Computed values

compound	space group	theory	result
La1 Pu2 Te6 Tl3	C2/m, No. 12	r2SCAN+rVV10 shifted to the HSE06 gap	n∞ 2.90; electronic part of the relative permittivity (εel) 8.43; optical constant n at 589 nm 3.28; birefringence in the long-wavelength limit 0.092; birefringence Δn at 589 nm 0.218; direct-transition absorption onset at α = 1 × 10⁴ cm⁻¹ 1.66 eV
Ca2 O6 Sn1 V1	P21/c, No. 14	r2SCAN+U shifted to the HSE06 gap	n∞ 2.06; electronic part of the relative permittivity (εel) 4.25; optical constant n at 589 nm 2.13; birefringence in the long-wavelength limit 0.073; birefringence Δn at 589 nm 0.083; Abbe number (νd) 20
C26H24CoN10O4S4	P-1, No. 2	r2SCAN+rVV10 shifted to the HSE06 gap	n∞ 1.89; electronic part of the relative permittivity (εel) 3.58; optical constant n at 589 nm 2.05; birefringence in the long-wavelength limit 0.456; birefringence Δn at 589 nm 0.750; direct-transition absorption onset at α = 1 × 10⁴ cm⁻¹ 2.19 eV
Cs2LaUSe4	P2/m	r2SCAN+rVV10 shifted to the HSE06 gap	n∞ 2.46; electronic part of the relative permittivity (εel) 6.04; optical constant n at 589 nm 2.13; birefringence in the long-wavelength limit 0.358; birefringence Δn at 589 nm 0.291; direct-transition absorption onset at α = 1 × 10⁴ cm⁻¹ 0.99 eV